TiNbTe4 (space group P2/m) was studied in r²SCAN+rVV10, where its wavelength (dip in reflectance) equals 620 nm and its reflectance (dip in reflectance) equals 30 %.

Within r²SCAN+U shifted to the HSE06 gap, Mg2MnSbO6 (space group P1) is found to have a refractive index at long wavelengths of 1.95, an electronic permittivity of 3.82, a refractive index at 589 nm of 2.01, a birefringence at long wavelengths of 0.142, a birefringence at 589 nm of 0.175 and a Abbe number of 19.